Crystal & Space group & Case & Theory & Result \\
\hline
GaBa & P-1, No. 2 & - & r²SCAN & density of states N(E) averaged over approximately EF ± 0.2 eV 0.584 states/eV per atom; polycrystalline shear modulus in the Voigt-Reuss-Hill approximation 14.19 GPa; E_Hill 35.91 GPa; ν (Hill average) 0.265; longitudinal wave velocity of the polycrystalline aggregate 2.941 km s⁻¹; polycrystalline transverse sound velocity 1.663 km s⁻¹ \\
Al4Ba & I4/mmm, No. 139 & (001) in-plane biaxial strain of -1.5% & SCAN & density of states N(E) averaged over approximately EF ± 0.2 eV 0.232 states/eV per atom; energy difference ΔE with respect to the unstrained lattice 3.625 meV per atom; mean in-plane stress (negative in compression) -1.647 GPa \\